{"compound": "D024 TiPd3", "space_group": "P63/mmc", "system": "Au substituting for Pd (site 1 of 2), 1 in 36", "method": "optB86b-vdW", "density of states within about 0.4 eV of the Fermi level [states/eV per atom]": 0.598}
{"compound": "C5 Ge2 Si7", "space_group": "Imm2", "method": "r²SCAN", "lattice constant a [Å]": 3.122, "lattice constant b [Å]": 24.12, "lattice constant c [Å]": 4.699}
{"compound": "In1 Pt1 Sr1", "space_group": "P31m", "system": "Cd substitutional on In, 1 of 9 replaced", "method": "r²SCAN", "density of states within about 0.4 eV of the Fermi level [states/eV per atom]": 0.468}
{"compound": "O12 V6 W1", "space_group": "R-3", "method": "GGA-PBEsol", "volume [Å³/atom]": 10}
{"compound": "YCuBC", "space_group": "P4/nmm", "system": "(100) surface, 8.9 Å film", "method": "GGA-PBEsol", "work function [eV]": 3.7}
{"compound": "Ge1 La8 P3 Te4", "space_group": "R-3m", "system": "I substitutional on Te (site 1 of 2), 1 of 8 replaced", "method": "GGA-PBEsol", "density of states within about 0.4 eV of the Fermi level [states/eV per atom]": 0.402}
{"compound": "Li2AgAsS4", "space_group": "I-42m", "system": "(100) surface, 5.5 Å film", "method": "r2SCAN+rVV10", "ionization energy [eV]": 6.1}
{"compound": "Ge1 O6 Pd2", "system": "neutral O-site vacancy (next to 3 Pd) in a sheet, supercell size: 27 atoms", "method": "HSE06", "remark": "doubtful", "ionization energy [eV]": 8.5}
{"compound": "ordered Na0.125Li0.875O", "space_group": "Imm2", "method": "LDA", "remark": "doubtful", "mean electron mass [m_e]": 1.62}
{"compound": "Nb2Pd", "space_group": "P4/nmm", "system": "Hf substituting for Nb (next to 13 Nb and 1 Pd), 1 in 16", "method": "GGA-PBEsol", "density of states within about 0.4 eV of the Fermi level [states/eV per atom]": 0.865}
{"compound": "Cu3 Ni1 Se4", "space_group": "P-43m", "method": "TM", "density of states within about 0.4 eV of the Fermi level [states/eV per atom]": 0.818}
{"compound": "In2 Te1", "space_group": "C2/m", "method": "MACE-MPA-0 (machine-learned potential)", "volume [Å³/atom]": 32}